First-principles data

Crystal & System & Method & Remark & Result \\
\hline
low-cristobalite SiO$_{2}$(101) with 4.9 single silanol groups per square nanometre & reaction O-H* + Fe(iPr-amd)2 → O-Fe(iPr-amd)* + HiPr-amd (first ligand exchange; iPr-amd = N,N'-diisopropylacetamidinato), surface supercell of 1.63 nm² & r2SCAN+rVV10 & - & Bader charge of the reacting O atom at the transition state -1.51 e; Bader charge of the reacting H atom at the transition state 0.62 e; Bader charge of the reacting Fe atom at the transition state 1.31 e \\
amorphous Ta$_{2}$O$_{5}$ with a surface OH density of 4.7 nm⁻² & etch step *Ta + *OH + HF(g) → *Ta-F + H2O(g) (HF turning OH into H2O), one Ta whose initial Ta–O distances are 1.90, 1.90, 1.90, 2.04, 2.09, 2.10 Å, in a 1.27 nm² cell & r2SCAN+rVV10 & one patch of a glass that a learned potential made; the saddle covers only a later part of the step; the surface is metastable, as it has a lower form; charges from the smooth valence density & Bader charge of the reacting O atom at the transition state -1.29 e; Bader charge of the reacting F atom at the transition state -0.80 e; Bader charge of the reacting H atom at the transition state 0.71 e \\